DFT results

ordered Ge2.5Si0.5N4 [Pm, #6]; GGA-PBEsol (remark: doubtful); directionally averaged hole effective mass (harmonic mean): 6.763 m0
TaMo2N3 [P-3m1, #164], ε_biax = -0.75% in the (10-10) plane; GGA-PBEsol; unit-cell parameter c: 16.97 Å; crystallographic density Dx: 11.51 g cm⁻³; average nearest-neighbor distance: 2.165 Å; shortest Ta–neighbor distance in the first coordination shell: 2.182 Å; maximum first-shell Ta–neighbour separation r_max: 2.189 Å; relative change in the (10-10) interplanar spacing: 0.652 %
Li2FeNiO4 [I-4m2, #119], ε_biax = -0.8% in the (110) plane; GGA-PBEsol; atomic volume: 8.1 Å^3/atom
GeSi5 [I-4m2, #119]; PET-OMat-S (machine-learned potential) (remark: without LO-TO splitting); highest phonon wavenumber at q = 0 (without LO–TO splitting): 491 cm-1
PdMnSb [F-43m, #216], using the NiMnSb cell parameters; r²SCAN+rVV10; DOS near EF (about ±0.2 eV): 0.239 states/eV per atom; Fermi velocity averaged over the Fermi surface: 9.254 10⁵ m/s; spin polarisation in the vicinity of the Fermi level: 53.56 %; maximum local spin moment: 3.968 μB [experiment: unstrained PdMnSb (half-Heusler, F-43m): ordered moment = 3.95 μB (for Mn, spin moment only, XMCD sum rules)]
Tb2FeZn8 [P4/mmm, #123]; GGA-PBE; E_form: -0.12 eV atom⁻¹
ScGaAl2N4 [P4mm], -1% uniaxial strain along [100]; WC; computed direct gap Eg,dir: 0.676 eV
ordered Sn0.5Ge0.5C [Cm, #8], ε_biax = +0.5% in the (001) plane; r²SCAN; atomic volume: 14.0 Å^3/atom
Ta5WN3 [Cm, #8], ε_biax = -3% in the (100) plane; SCAN; DOS near EF (about ±0.2 eV): 0.399 states/eV per atom
Al3BiAsSb [P3m1, #156]; r²SCAN; atomic volume: 28.0 Å^3/atom
ordered Na1.5Li0.5O [Pn-3m, #224]; DFT-LDA; computed direct gap Eg,dir: 2.463 eV
ordered AgInSe0.5S1.5 [C2, #5]; PET-MAD-S 1.6 (machine-learned potential); atomic volume: 25.3 Å^3/atom